DFT results

When a bilayer of HfSSe (S-Hf-Se from the bottom) on GaSe midway between AbbA BaC and AbbA CbA stacking (sites lettered from the bottom, anions in capitals, strained to a common lattice) is calculated with r2SCAN+rVV10 (remark: not checked against measurements), the sliding energy relative to the AbbA BaC registry is 8.74 meV per unit cell, the interlayer distance between facing atomic planes is 3.295 Å and the potential step (top vacuum minus bottom vacuum) is -93.2 mV.